When a F-on-C substitution in 3C-SiC in F-43m (3C polytype, charge +2, spin 1/2, about C3v symmetry, nucleus: C with 4 Si at 1.87 to 1.89 Å, 4.53 Å from the atom with the most spin, mean of 6 alike) is calculated with HSE06 (remark: probably depends on the cell's size), the ¹³C Fermi contact term a is 15.2 MHz, the ¹³C anisotropic hyperfine parameter b (A∥ = a + 2b) is 0.15 MHz, the ∫(ρ↑ − ρ↓) dV over the atom's Voronoi cell is 0.004 electrons, the N_s↑ − N_s↓ in the atom's PAW sphere is 0.002 electrons and the integrated p spin density inside the atomic PAW sphere is 0.001 electrons.